r2SCAN+rVV10 run on SmAlO3 (Pnma) finished: K0 = 204 GPa; vs measured: bulk modulus = 198 GPa (perovskite, isotropic aggregate)
PBE run on zinc-blende ZnSe (No. 216) finished: computed VBM–CBM gap = 1.1 eV; vs measured: band gap = 2.82 eV (zincblende, direct)